First-principles data

| Formula | Space group | System | Method | Remark | Result |
|---|---|---|---|---|---|
| orthorhombic hafnium oxide HfO₂ | Pca2₁, No. 29 | titanium dopant on a hafnium site adjacent to an yttrium dopant on a hafnium site (Ti_{Hf}–Y_{Hf}), charge 0, spin 1/2, about C1 symmetry, nucleus: Hf with 7 O at 2.03 to 2.25 Å, 2.25 Å from the atom with the most spin | HSE06 hybrid DFT | hardly checked against measurements for such a metal; a lower, rearranged state exists; the electron may be partly the host's own; the isotropic part lacks core polarization | isotropic ¹⁷⁷Hf hyperfine coupling a -9.99 MHz; axial ¹⁷⁷Hf hyperfine coupling b (A∥ = a + 2b) 0.24 MHz |
| clean AlN(11-20) | - | reaction PH3(g) → PH2* + H* (dissociative adsorption; PH2 goes to the Al atom and H to the N atom) at two bonded surface atoms (bare Al and bare N), 1.07 nm² cell | r²SCAN+rVV10 | - | zero-point correction to the activation barrier (from the adsorbed state) -0.12 eV; zero-point correction to the transition-state energy (relative to the separated reactants) -0.03 eV; zero-point correction to the adsorption energy before reaction 0.09 eV; zero-point correction to the reaction energy (from the separated reactants to the product) 0.11 eV |
| a-InGaZnO (In:Ga:Zn = 1:2:1) | - | Ga atom (neighbours O at 1.82, 1.89 and 1.94 Å; H at 1.60 Å; nearest metal Zn at 3.19 Å; 1.6 Å from the defect) at an O vacancy holding one H (charge -1; as H on metal; the missing O was bonded to 1 In, 1 Ga and 1 Zn; nearest metals Ga at 1.8 Å, Zn at 2.1 Å, In at 2.6 Å, Zn at 3.0 Å and Ga at 3.2 Å) | r2SCAN meta-GGA | not checked against measurements; a learned potential made the glass; it may ionize in a larger cell; metals trap two of the electrons, and in HSE06 such forms are almost never as stable as charge +1; without the cell's charged background, about 0.2 eV higher per unit of positive charge; with the core hole its sign may differ | initial-state Ga 1s binding-energy shift (relative to its element's mean in the defect-free film) 0.49 eV; initial-state Ga 1s binding-energy shift (relative to the same atom without the defect) 0.32 eV |
| β-Si₃N₄(0001) surface with 6.0 OH/nm² and 6.0 NH/nm² | - | reaction O-H* + ZnEt2 → O-ZnEt* + C2H6 (first ligand exchange), surface cell area 1.50 nm² | transition-state theory on r²SCAN+rVV10 | this method missed its lab check on barriers | log10 of the rate constant of crossing the barrier in s⁻¹ (from the adsorbed state, 100 °C) 3.8; log10 of the rate constant of crossing the barrier in s⁻¹ (from the adsorbed state, 200 °C) 5.7; log10 of the rate constant of crossing the barrier in s⁻¹ (from the adsorbed state, 300 °C) 7.0; log10 of the rate constant of crossing the barrier in s⁻¹ (from the adsorbed state, 400 °C) 7.9 |
| α-cristobalite SiO₂(101) with a single-silanol density of 4.9 nm⁻² | - | reaction In-O-H* + InMe3 → In-O-InMe2* + CH4 (next cycle's ligand exchange; following O-H* + InMe3 → O-InMe2* + CH4 and then O-InMe2* + H2O → O-InMe(OH)* + CH4 and then O-InMe(OH)* + H2O → O-In(OH)2* + CH4; the grafted In is bonded to one O and one OH of the surface), 1.63 nm² surface cell | RPBE//r²SCAN+rVV10 | r2SCAN+rVV10 missed its lab check on barriers; other bonds change too; the reference surface relaxed to a lower form; the starting fragment isn't quite the equation's | reverse barrier (from the adsorbed products) 2.05 eV |
| loss of one N atom from adsorbed N₂O to the Mo(110) surface, leaving NO* and N*, at a (CH₃)₃CN precoverage of 2.9 per nm² | - | 1.75 nm² surface supercell | r²SCAN+rVV10//rev-vdW-DF2 | the same calculation in rev-vdW-DF2 missed its lab check on clean surfaces' barriers | reverse activation barrier from the separately adsorbed products 2.86 eV; energy of the transition state relative to the gas-phase reactant -2.57 eV |
| F-terminated Si(100)-(2×1) (one F per dimer atom) | - | one impact of a neutral 25 eV Ne atom, normal incidence, aim point 0.1 Å from the highest-lying Si, line–atom distances 0.59 Å (F, 1.5 Å above top) and 0.10 Å (Si, at top), 0 K slab, depth = distance below the highest host atom, negative when above | r²SCAN molecular dynamics | one trajectory, not a mean | gain in potential energy (at 200.4 fs) 13.25 eV; gain in potential energy (at 407.8 fs) 8.82 eV |
| beta-Ga2O3 | C2/m | S on O's site, on the O site with 3 Ga neighbours at a mean 1.91 Å, net spin 0 μB at charge +2 and 1 μB at charge +1 | HSE06 hybrid DFT | a lower electronic state was found; one charge is never the lowest (negative U); such values missed their lab check | relaxation energy (charge +2, from the geometry of charge +1) 2.71 eV |
| alpha-Al2O3 | R-3c | interstitial Ta, charge +2, spin 1/2, about Ci symmetry, nucleus: O with 4 Al at 1.88 to 2.20 Å and 1 Ta at 2.11 Å, 2.11 Å from the atom with the most spin, mean of 2 alike | r²SCAN on HSE06 geometries | this charge is never the stable one | net spin on the atom (in its Voronoi cell) 0.058 electrons |
| initially bare Pd(100), after adsorbing 9.9 Cl per nm² | - | 1.21 nm² cell | rev-vdW-DF2//r²SCAN+rVV10 | its electronic state is in doubt; r2SCAN+rVV10 missed its lab check on level shifts; r2SCAN+rVV10's magnetism here may be an artefact | work function 6.20 eV; change in work function from the unmodified surface 0.81 eV |
| hydroxylated (111) surface of bixbyite-type In₂O₃ with a bridging OH coverage of 3.4 nm⁻² | - | N atom (in C4H13N2OSn; bonded to 2 C and Sn; accepting an H bond from O) of the adsorbed product of the step O-Sn(NMe2)3* + H2O → O-Sn(NMe2)2(OH)* + HNMe2 (earlier: Sn(NMe2)4 binds at O-H and loses NMe2 as HNMe2), at a coverage of 0.56/nm² | PBEsol ΔSCF on r²SCAN+rVV10 geometries | its lab check passed, but had no case like this; the product may have lower forms | core-level N 1s binding energy (from the vacuum level of the adsorbate-free surface, calibrated to one measured line) 402.88 eV |
| tetragonal rutile SnO₂ | - | cobalt dopant on a tin site (Co_{Sn}), net magnetization 1 μB (q = 0), 2 μB (q = -1), metastable geometry for q = -1 | HISS | a lower electronic state was found; such barriers missed their lab check, and real ones can be far lower | Marcus capture barrier (electron capture at charge 0) 0.49 eV; classical capture barrier from the configuration-coordinate curves (hole capture at charge -1) 0.24 eV; Marcus capture barrier (hole capture at charge -1) 0.13 eV |